Calculated properties

Compound & Symmetry & Case & Method & Remark & Result \\
\hline
Al$_2$HgPo$_4$ & I-4 & bromine-for-polonium substitution, 1 in 20 & r²SCAN & - & lattice constant a 6.473 Å; cell length c 12.10 Å; mean dopant–neighbour distance over the 3 closest atoms 2.906 Å; relative variation of the volume per atom 0.913 % \\
CuAu$_5$ & Amm2 & (010) surface plane, 4.3 Å film & HSE & doubtful & average DOS within approximately ±0.2 eV of the Fermi level 0.209 states/eV per atom \\
SnGeSeTe & R3m & (11-20) surface plane, 6.3 Å film & LAK & - & ionisation energy 4.82 eV \\
ZrSb & Cmcm & - & PET-OMat-S (machine-learned potential) & - & formation energy per atom -0.69 eV/atom \\